{"compound": "MgRuRhSn", "space_group": "F-43m", "method": "r2SCAN", "electronic density of states N(EF) with SO coupling [per eV per atom]": 0.30}
{"compound": "NiAu14Sn", "space_group": "Amm2", "method": "r2SCAN", "electronic density of states N(EF) with SO coupling [per eV per atom]": 0.37}
{"compound": "Li3Pa3USe8", "space_group": "R-3m", "method": "r2SCAN", "electronic density of states N(EF) with SO coupling [per eV per atom]": 0.46}
{"compound": "Sr6Rh2Pt", "space_group": "P-31m", "method": "r2SCAN", "electronic density of states N(EF) with SO coupling [per eV per atom]": 0.46}
{"compound": "PtAuSn2", "space_group": "Pmmn", "method": "r2SCAN", "electronic density of states N(EF) with SO coupling [per eV per atom]": 0.36}
{"compound": "V6AuSb", "space_group": "Pm-3", "method": "r2SCAN", "electronic density of states N(EF) with SO coupling [per eV per atom]": 0.43}
{"compound": "CsHg2(NO3)2", "space_group": "P-1", "method": "r2SCAN", "electronic density of states N(EF) with SO coupling [per eV per atom]": 0.04}
{"compound": "SrScIr4", "space_group": "F-43m", "method": "r2SCAN", "electronic density of states N(EF) with SO coupling [per eV per atom]": 0.94}
{"compound": "NiPt15Zn4", "space_group": "P4/mmm", "method": "r2SCAN", "electronic density of states N(EF) with SO coupling [per eV per atom]": 0.94, "cohesive energy with SOC [eV atom⁻¹]": 4.67}
{"compound": "CaRuPtGe2", "space_group": "I-4m2", "method": "r2SCAN", "electronic density of states N(EF) with SO coupling [per eV per atom]": 0.28}
{"compound": "Nb4Ir3Pt", "space_group": "P2/m", "method": "r2SCAN", "electronic density of states N(EF) with SO coupling [per eV per atom]": 0.75, "cohesive energy with SOC [eV atom⁻¹]": 6.83}
{"compound": "Ta5W4Mn", "space_group": "P4/mmm", "method": "r2SCAN", "electronic density of states N(EF) with SO coupling [per eV per atom]": 0.56, "cohesive energy with SOC [eV atom⁻¹]": 7.20}
{"compound": "MgPdAu", "space_group": "P6_3/mmc", "method": "r2SCAN", "electronic density of states N(EF) with SO coupling [per eV per atom]": 0.29}
{"compound": "Sr2PtSn2", "space_group": "C2/m", "method": "r2SCAN", "electronic density of states N(EF) with SO coupling [per eV per atom]": 0.45}
{"compound": "Zr4NbNi5Sn5", "space_group": "R3m", "method": "r2SCAN", "electronic density of states N(EF) with SO coupling [per eV per atom]": 0.28}
{"compound": "Tb2RuOsP2O2", "space_group": "P-4m2", "method": "r2SCAN", "electronic density of states N(EF) with SO coupling [per eV per atom]": 0.19}
{"compound": "Y2GeTe", "space_group": "R3m", "method": "r²SCAN+rVV10", "electronic density of states N(EF) with SO coupling [per eV per atom]": 0.08}
{"compound": "La6PtAs2Se3", "space_group": "C2/m", "method": "r²SCAN+rVV10", "electronic density of states N(EF) with SO coupling [per eV per atom]": 0.58}
{"compound": "Bi4Au3O12", "space_group": "Im-3", "method": "r2SCAN", "electronic density of states N(EF) with SO coupling [per eV per atom]": 0.15}
{"compound": "Ta3MoFe2", "space_group": "P4/mmm", "method": "r2SCAN", "electronic density of states N(EF) with SO coupling [per eV per atom]": 0.65}
{"compound": "Hf5Ru4Al", "space_group": "P4/mmm", "method": "r2SCAN", "electronic density of states N(EF) with SO coupling [per eV per atom]": 0.49, "cohesive energy with SOC [eV atom⁻¹]": 6.54}
{"compound": "LaRuIrP2", "space_group": "I-4m2", "method": "r2SCAN", "electronic density of states N(EF) with SO coupling [per eV per atom]": 0.34, "cohesive energy with SOC [eV atom⁻¹]": 5.74}
{"compound": "Ni14PtCu", "space_group": "Amm2", "method": "r2SCAN", "electronic density of states N(EF) with SO coupling [per eV per atom]": 1.10, "cohesive energy with SOC [eV atom⁻¹]": 4.55}
{"compound": "PuAsOSe2", "space_group": "Pccm", "method": "r2SCAN", "electronic density of states N(EF) with SO coupling [per eV per atom]": 0.52}